Formula  Theory  Interfacial energy [J/m²]
LaRh3 on Si(111)  r2SCAN  -1.75
Zr5Ge3 on InGaP2(001)  r2SCAN  -0.19
GaN (101̄0) with a ScRh₃ overlayer  r2SCAN  1.20
WNi4 on InGaP2(001)  r2SCAN  -0.07
6H-SiC (0001) with a LaTe overlayer  r2SCAN  1.88
Ga₂AsP (001) with a Sn overlayer  r2SCAN  0.40
PdGe on AlGaN2(10-10)  r2SCAN  1.90
3C-SiC (110) with a ScNi₂Ga overlayer  r2SCAN  1.66
Hf5Si3 on diamond(111)  r2SCAN  3.49
AlN (0001̄) with a Zr₃Ir overlayer  r2SCAN  1.05
InAlAs₂ (001) with a NbRh₃ overlayer  r2SCAN  0.79
Si (100) with a Cr₃Si overlayer, with Al segregation  r2SCAN  1.70
4H-SiC (0001̄) with a K overlayer  r2SCAN  2.16
In₂AsP (001) with a MgCu₂ overlayer  r2SCAN  0.44
Si (100) with a HfRu overlayer  r2SCAN  0.55
N-terminated diamond (110) with a TiSi overlayer  r2SCAN  4.51
VIr3 on diamond(110)  r2SCAN  3.71
PtSi on Si(001), with segregated Ga  r2SCAN  0.77
Mo5Si3 on Si(111), with segregated Pt  r2SCAN  0.86
β-Ga₂O₃ (010) with a CaAg overlayer  r2SCAN  -1.77
Zn on AlGaN2(0001)  r2SCAN  1.19
ScIn3 on AlN(000-1)  r2SCAN  1.46
SiGe (110) with a ScRh overlayer  r2SCAN  0.35
ZnO (0001) with a LaZn overlayer  r2SCAN  -2.93
AlN (0001) with an YH₂ overlayer  r2SCAN  1.39
Ge (111) with an AuSn overlayer  r2SCAN  0.54
Si (100) with a Hf₂Si overlayer, with Se segregation  r2SCAN  0.94
InAlAs₂ (001) with a BePd overlayer  r2SCAN  0.59
c-BN (001) with a Hf₂Cu overlayer  r2SCAN  2.39
Si (110) with a NbRh overlayer  r2SCAN  -0.42
InGaAs₂ (001) with an YGa₂ overlayer  r2SCAN  0.07
AlGaAs₂ (110) with a V overlayer  r2SCAN  0.62